DFT results

- Ag2Cr2TiSe6 in P-31m, (10-10) surface, 10.8 Å film: DFT-PBEsol surface energy σ 0.5 J m-2
- K₃Sb₂ in C2/c, monoclinic, (110) face, 6.4 Å film: DFT-HSE06 (remark: doubtful: it includes the strain energy of another functional's geometry) surface energy σ 0.1 J m-2
- Pb₂CdSeTe₂ in C2/m, monoclinic, (110) face, 4.2 Å film: PET-OMAD-S (machine-learned potential) surface energy σ 0.3 J m-2
- Ag₂PbBr₄ in C2/m, monoclinic, (010) face, 11.2 Å film: DFT-r2SCAN (remark: doubtful: it includes the strain energy of another functional's geometry) surface energy σ 0.2 J m-2
- Ir₂CoAl in P3m1, trigonal, (11-20) face, 6.8 Å film: DFT-HSE06 (remark: doubtful: it includes the strain energy of another functional's geometry) surface energy σ 2.3 J m-2
- CaAl2Si2-type BaMg₂As₂, (11-20) face, 8.9 Å film: PET-OMat-S (machine-learned potential) surface energy σ 0.6 J m-2
- TiVCrMn in P4mm, (110) surface, 8.2 Å film: DFT-HSE06 (remark: doubtful: it includes the strain energy of another functional's geometry) surface energy σ 3.0 J m-2
- SrAuP in Cmc2₁, orthorhombic, (010) face, 11.5 Å film: DFT-PBEsol surface energy σ 0.8 J m-2
- Pd₅Cu₄ in I4/mmm, tetragonal, (110) face, 17.0 Å film: DFT-r2SCAN surface energy σ 1.7 J m-2
- KBiSe2 in R3m, (11-20) surface, 4.2 Å film: MACE-MPA-0 (machine-learned potential) surface energy σ 0.3 J m-2
- Ti3Se in Cmcm, (010) surface, 14.1 Å film: DFT-PBEsol surface energy σ 2.2 J m-2
- SrAu₃Sn₂ in C2/m, monoclinic, (110) face, 9.2 Å film: DFT-r2SCAN surface energy σ 0.6 J m-2
- Fe₅Sn in C2/m, monoclinic, (110) face, 14.2 Å film: DFT-PBEsol surface energy σ 2.5 J m-2
- La₄CuZn in P4/mmm, tetragonal, (110) face, 10.5 Å film: vdW-DF3-opt1 (remark: doubtful: it includes the strain energy of another functional's geometry) surface energy σ 0.9 J m-2
- SrGeOSe2 in P212121, (100) surface, 4.6 Å film: SevenNet-l3i5+D3(BJ) (machine-learned potential) surface energy σ 0.4 J m-2
- body-centered tetragonal gallium, (110) face, 9.9 Å film: PET-MAD-S 1.6 (machine-learned potential) surface energy σ 0.6 J m-2; vs experiment: Ga (Cmce): mean surface energy 0.77 J/m² (293 K)
- VRh₂Ga in I4/mmm, tetragonal, (100) face, 7.8 Å film: DFT-PBEsol surface energy σ 2.5 J m-2
- Sc₂AgGa₂ in P4/mbm, tetragonal, (100) face, 13.4 Å film: DFT (LDA) (remark: doubtful: it includes the strain energy of another functional's geometry) surface energy σ 1.8 J m-2
- In5PAs4 in I4/mmm, (100) surface, 7.9 Å film: DFT (LDA) (remark: doubtful: it includes the strain energy of another functional's geometry) surface energy σ 0.7 J m-2
- TiAl2 in P63/mmc, (10-10) surface, 13.2 Å film: DFT-HSE06 (remark: doubtful: it includes the strain energy of another functional's geometry) surface energy σ 1.7 J m-2
- Ti₂Ni₃Cu₃ in R32, rhombohedral, (10-10) face, 9.8 Å film: HISS (remark: doubtful: it includes the strain energy of another functional's geometry) surface energy σ 2.3 J m-2
- Sc₂ZrGa₂ in P4/mbm, tetragonal, (101) face, 12.3 Å film: HISS (remark: doubtful: it includes the strain energy of another functional's geometry) surface energy σ 1.5 J m-2
- LaRhSn2 in Cmcm, (100) surface, 6.8 Å film: DFT-r2SCAN surface energy σ 1.1 J m-2
- Sc₄RhCu₂Ga in R-3m, rhombohedral, (10-10) face, 5.3 Å film: DFT-HSE06 (remark: doubtful: it includes the strain energy of another functional's geometry) surface energy σ 1.6 J m-2
- CaZnP in C2/m, monoclinic, (100) face, 9.6 Å film: DFT-HSE06 (remark: doubtful: it includes the strain energy of another functional's geometry) surface energy σ 1.1 J m-2
- NiTe in R3m, (11-20) surface, 20.7 Å film: optB88-vdW (remark: doubtful: it includes the strain energy of another functional's geometry) surface energy σ 0.7 J m-2
- Fe₅PtPd₃Ni in P4mm, tetragonal, (110) face, 5.6 Å film: DFT-r2SCAN surface energy σ 2.0 J m-2
- La₂GaN₃ in C2/c, monoclinic, (001) face, 17.8 Å film: DFT-r2SCAN surface energy σ 1.4 J m-2
- monoclinic aluminium niobate, (110) face, 10.7 Å film: DFT-PBEsol surface energy σ 0.9 J m-2
- RuCu₂Al₆ in P-3m1, trigonal, (10-10) face, 10.5 Å film: r2SCAN+SOC (remark: doubtful: it includes the strain energy of another functional's geometry) surface energy σ 1.7 J m-2
- Ti3Bi in I4/mcm, (100) surface, 10.7 Å film: DFT (LDA) (remark: doubtful: it includes the strain energy of another functional's geometry) surface energy σ 1.4 J m-2
- PtBi2 in Pnnm, (110) surface, 8.6 Å film: DFT-r2SCAN surface energy σ 0.8 J m-2